At the LDA level, a two-dimensional (2D) nanosheet of tin telluride (SnTe) shows an electron affinity of 3.63 eV. According to LDA+SOC, a two-dimensional (2D) nanosheet of Zr2S3Se (+0.8% biaxial strain in its plane) has an electron affinity of 6.04 eV. According to LDA, a two-dimensional (2D) nanosheet of In3GaSe3S (+1.5% biaxial strain in its plane) has an electron affinity of 5.04 eV. According to PBE, a two-dimensional (2D) nanosheet of In4SSe5 has an electron affinity of 5.73 eV. At the HSE06 level, a two-dimensional (2D) nanosheet of HgGeTe2 (+2.4% biaxial strain in its plane) (remark: doubtful) shows an electron affinity of 4.86 eV. At the LDA level, a two-dimensional (2D) nanosheet of GeSb2Se4 (remark: doubtful) shows an electron affinity of 4.95 eV. According to PBEsol, a sheet of BiAsSe2Te (on the lattice of BiSbSe2Te) has an electron affinity of 5.26 eV. At the r2SCAN+rVV10 level, a two-dimensional (2D) nanosheet of BiSb3Te6 shows an electron affinity of 4.20 eV. At the PBE0@PBE level, a two-dimensional (2D) nanosheet of bismuth sulfide (Bi2S3) (+1% biaxial strain in its plane) shows an electron affinity of 4.98 eV. According to LDA, a sheet of VReSe4 has an electron affinity of 4.41 eV. According to LDA, a two-dimensional (2D) nanosheet of Cu2WS2Se2 (-0.8% biaxial strain in its plane) (remark: doubtful) has an electron affinity of 4.38 eV. At the PBEsol+D3(BJ) level, a sheet of Bi2Se2Te (-0.75% biaxial strain in its plane) shows an electron affinity of 4.54 eV. According to PBE, a two-dimensional (2D) nanosheet of Sn2SSe (remark: doubtful) has an electron affinity of 3.36 eV. At the HSE06 level, a two-dimensional (2D) nanosheet of LiScCl4 shows an electron affinity of 4.16 eV. According to PBE, a two-dimensional (2D) nanosheet of SnBiSbS4 (remark: doubtful) has an electron affinity of 5.27 eV. According to revTPSS, a two-dimensional (2D) nanosheet of SnGeSe2 (remark: doubtful) has an electron affinity of 3.62 eV.